GaP/GaAsP (P fraction 0.125) interface, (001) orientation, at the in-plane lattice constant of GaP
functional: HSE06+SOC
electron barrier from the first layer into the second layer: -0.00594 eV
hole barrier from the first layer into the second layer: -0.649 eV
calculated energy gap of the first layer: 2.22 eV
calculated energy gap of the second layer: 1.56 eV

InGaSb (In fraction 0.6875)/InAlSb (In fraction 0.5) interface, (001) orientation, at the in-plane lattice constant of In<sub>0.375</sub>Al<sub>0.625</sub>Sb
functional: HSE06+SOC
electron barrier from the first layer into the second layer: 0.622 eV
hole barrier from the first layer into the second layer: 0.271 eV
calculated energy gap of the first layer: 0.136 eV
calculated energy gap of the second layer: 1.03 eV